Simulation summary

With PET-OMAD-S (machine-learned potential), we obtain for Sc8B2N2Se3S (C2/m) a heat of formation of -1.44 eV atom⁻¹. With BEEF-vdW, we obtain for PtMoHf₂ (No. 123) a heat of formation of -0.63 eV atom⁻¹. With rSCAN, we obtain for Zn₄HgS₅ (No. 82) (remark: doubtful: it includes the strain energy of another functional's geometry) a heat of formation of -0.85 eV atom⁻¹. Calculations on ZnLiKS₂ (No. 119) with SCAN+rVV10 yield a heat of formation of -1.35 eV atom⁻¹. Calculations on BAl4P4As (R3m) with HSE06 yield a heat of formation of -0.46 eV atom⁻¹. Calculations on Mn2AlZn (P4/mmm) with LDA yield a heat of formation of 0.01 eV atom⁻¹. Calculations on Zr₂Sr₃Se₇ (No. 139) with GAM yield a heat of formation of -1.12 eV atom⁻¹. With LDA, we obtain for MoW₂Si₂ (No. 127) a heat of formation of -0.12 eV atom⁻¹. With HSE06, we obtain for Al₄Ni₂CoMn (No. 123) (remark: doubtful: it includes the strain energy of another functional's geometry) a heat of formation of -0.33 eV atom⁻¹. With PBEsol, we obtain for Pt₆Ti₂HfMg₃ (No. 65) a heat of formation of -0.91 eV atom⁻¹. With HSE06, we obtain for Pd₅Co₃ (No. 123) (remark: doubtful: it includes the strain energy of another functional's geometry) a heat of formation of -0.31 eV atom⁻¹. With HSE06, we obtain for GaAl4P4Sb (R3m) (remark: doubtful: it includes the strain energy of another functional's geometry) a heat of formation of -0.54 eV atom⁻¹. With mBEEF, we obtain for ZrCuP₂ (No. 129) a heat of formation of -0.76 eV atom⁻¹. With r2SCAN+D3(BJ), we obtain for TiZrHfS₆ (No. 8) a heat of formation of -1.76 eV atom⁻¹. With LDA, we obtain for Ni₇Re (No. 187) a heat of formation of 0.01 eV atom⁻¹. With LDA, we obtain for Sc₄AsSe₃ (No. 139) (remark: doubtful: it includes the strain energy of another functional's geometry) a heat of formation of -1.68 eV atom⁻¹.